Calculated properties

Within r²SCAN, TlLaTeSe (F-43m) is found to have a D_calc of 6.50 g/cc, an energy relative to competing phases of 18 meV atom⁻¹ and a cohesive energy of the solid of 4.21 eV per atom.

Within r²SCAN, FeNiPtCu (Pmmm) is found to have an E_f of -0.17 eV per atom.

Within Boltzmann equation in r2SCAN, VW6O12 (R-3) is found to have a Wigner coherence term as a fraction of the total lattice thermal conductivity at 300 K (r2SCAN, Boltzmann transport) of 2.36 % and an average phonon linewidth-to-frequency ratio at 300 K from the Boltzmann transport equation with r2SCAN of 1.04 %.

ZrPd2 (I4/mmm) was studied in r²SCAN, where its D_calc equals 9.79 g/cc, its energy relative to competing phases equals 11 meV atom⁻¹, its cohesive energy of the solid equals 5.41 eV per atom and its density of states at the Fermi level equals 0.58 per eV per atom.

A (130) slab of YGe3 (Cmcm) was studied in r2SCAN+rVV10, where its work function Φ equals 4.07 eV.

A (001) slab of Y15Bi4Mg5AsSe15 (Pmm2) was studied in r2SCAN+rVV10, where its surface energy σ equals 0.55 J/m^2.

TlNbS3 (Pnma) was studied in HSE, where its theoretical smallest direct band-gap energy E_g,dir equals 0.88 eV.

TmBiO3 (R-3) (carriers: electrons) was studied in PBEsol, with HSE06's band energies, where its mobility of electrons along the most favourable axis, calculated with full matrix elements equals 68 cm² V⁻¹ s⁻¹, its μ_e ⊥ c (tetragonal, trigonal or hexagonal) equals 24 cm² V⁻¹ s⁻¹, its electron mobility along the c axis equals 68 cm² V⁻¹ s⁻¹, its electron weighted mobility μ_w (mobility × DOS mass^(3/2)) equals 30 cm² V⁻¹ s⁻¹, its electron momentum scattering time equals 16 fs and its absolute value of the Seebeck coefficient S at n = 10¹⁸ cm⁻³ (n-type, same model) equals 420 μV/K.

Within r2SCAN+U, Zn10Ni3O16 (P2/m) is found to have a magnetization M of 0.00 μB/atom.

Zn3MnO4 (I-42m) (temperature: 300, mass of: Mn, mass: 65.4) was studied in Boltzmann equation in r2SCAN+U, with Mn's mass set to 65.4 (remark: without scattering by spins), where its lattice thermal conductivity along the b axis at 300 K (BTE, r2SCAN+U) with the atomic mass of one element modified equals 32.81 W m-1 K-1 and its lattice thermal conductivity along the c axis at 300 K (BTE, r2SCAN+U, one element's mass altered) equals 30.79 W m-1 K-1.

CsGeCl3 (I-43m) was studied in r2SCAN+rVV10, where its E_f equals -1.60 eV per atom.

(NF3)(CF4) (P21/m) was studied in the Bethe-Salpeter equation for an X-ray absorption spectrum (on r2SCAN's bands), where its X-ray absorption cross section at the first maximum of the nitrogen K edge from the Bethe–Salpeter equation equals 25.17 Mb.

PdPtBe2 (P4/mmm) was studied in r²SCAN, where its bulk modulus K equals 206 GPa.

Within r2SCAN+rVV10, LiMg4Cu4Ge4 (P-43m) is found to have a D_calc of 5.21 g/cc, an energy relative to competing phases of 49 meV atom⁻¹, a cohesive energy of the solid of 3.39 eV per atom and a density of states at the Fermi level of 0.28 per eV per atom.

Within Boltzmann equation in PET-MAD, on a structure that the potential relaxed and DFT didn't, CsMgSb (P4/nmm) (temperature: 300) is found to have a wave-like tunneling fraction of κ_L at 300 K from the Boltzmann transport equation with a machine learning potential of 2.13 %, a τ_4ph⁻¹/τ_tot⁻¹ for heat-carrying phonons at T = 300 K (machine-learned potential, Boltzmann equation) of 11.6 %, a phonon mean free path at 50% cumulative lattice thermal conductivity at 300 K (BTE, machine-learning potential) of 25.8 nm, a κ_ph(300 K) along a from Boltzmann transport with a machine-learned force field of 2.80 W m-1 K-1, a MLIP-based phonon thermal conductivity in the b direction at 300 K from Boltzmann transport theory of 2.80 W m-1 K-1 and a lattice thermal conductivity along [001] at 300 K obtained by solving the BTE with MLIP force constants of 0.98 W m-1 K-1.

Mg2CdB2 (R-3m) was studied in r2SCAN+rVV10, where its mean atomic volume equals 14.0 Å3/atom.

Within r²SCAN, MnCo4In11 (P2/m) (remark: the magnetic order is undecided) is found to have a magnetization M of 0.39 μB/atom.

NiCuSi4 (P4/mmm) was studied in GGA-PBEsol, where its mean atomic volume equals 13.9 Å3/atom.

BaZn3Ga (I4mm) was studied in r²SCAN, where its bulk modulus K equals 50 GPa.

Within r²SCAN, CdAl2O4 (R-3) is found to have a mean linear thermal expansion coefficient at 300 K within the full quasi-harmonic approximation (r2SCAN) of 0.3 10⁻⁶/K and a percentage of the positive CTE contribution offset by negative-Grüneisen modes at 300 K (r2SCAN) of 86 %.

Sn4P3 (R-3m) was studied in GGA-PBEsol, where its bulk modulus K equals 61 GPa.

Within r2SCAN, for the best-conducting or the mean polarisation, Mg17Cd22Sb5N6 (P4/mmm) (wavelength: 800, thickness: 10) (remark: above a zero of ε1 at 3.10 eV that is too damped to count) is found to have an energy of the first plasmon for the polarisation of highest conductivity or averaged over polarisations of 10.98 eV.

K4Tl4Al6Si6O24ClF (P23) was studied in HSE, where its theoretical VBM–CBM gap equals 5.25 eV.

Within r2SCAN+DMFT at 600 K with a fixed double counting, paramagnetic, with an assumed rate for phonons, Ta7Fe17Ga8 (I4mm) (double counting: fixed, bands: r2scan, kelvin: 600) (remark: sensitive to the assumed scattering) is found to have a DMFT thermopower in the paramagnetic state at 600 K of -86 μV/K.

Within r²SCAN, Sr2Hf7O16 (R-3) is found to have a −ΔE_rxn with Si(s) of 0.00 eV per Si atom and a relative mass increase Δm/m_0 for the first Si uptake step of 0.0 %.

Within r²SCAN, Sr4TlPb3 (Im-3m) is found to have a width of the energy window where the principal components of Re ε differ in sign of 0.00 eV, a chroma C* of 24, a perceptual lightness L* of 82, an a* value of 6, a CIELAB b* of 23 and a smallest eigenvalue of the plasma frequency tensor of 5.60 eV.

Within r2SCAN+U, Ti3GeO8 (P-4m2) is found to have an E_f of -2.92 eV per atom.

B22P3S4 (R-3m) was studied in r²SCAN, where its E_f equals -0.36 eV per atom.

Within r2SCAN+DMFT at 600 K, Mg2NiIrO6 (P21/c) (remark: with mostly assumed scattering) is found to have an electronic thermal conductivity κ_e in the paramagnetic state at 600 K from DMFT of 6.6 W m-1 K-1.

BeAu2SiS4 (I222) was studied in r²SCAN, where its bulk modulus K equals 27 GPa.

Within Boltzmann equation in r2SCAN+rVV10, PdSeS (P212121) (temperature: 300) is found to have an average κ_L at 300 K (BTE, r2SCAN) of 12.96 W m-1 K-1, a r2SCAN BTE phonon thermal conductivity κ_ph in the direction of poorest heat conduction at 300 K of 2.05 W m-1 K-1, a κ_L,max/κ_L,min at 300 K (r2SCAN, BTE) of 9.84, an average phonon linewidth-to-frequency ratio at 300 K from the Boltzmann transport equation with r2SCAN of 0.68 % and a Wigner coherence term as a fraction of the total lattice thermal conductivity at 300 K (r2SCAN, Boltzmann transport) of 0.54 %.

Within Boltzmann equation in r2SCAN, Cu2Mg2Hg3CdGa2Te10 (C2) (temperature: 300) is found to have an average κ_L at 300 K (BTE, r2SCAN) of 0.82 W m-1 K-1, a r2SCAN BTE phonon thermal conductivity κ_ph in the direction of poorest heat conduction at 300 K of 0.51 W m-1 K-1, a κ_L,max/κ_L,min at 300 K (r2SCAN, BTE) of 1.96, an average phonon linewidth-to-frequency ratio at 300 K from the Boltzmann transport equation with r2SCAN of 3.72 % and a Wigner coherence term as a fraction of the total lattice thermal conductivity at 300 K (r2SCAN, Boltzmann transport) of 14.19 %.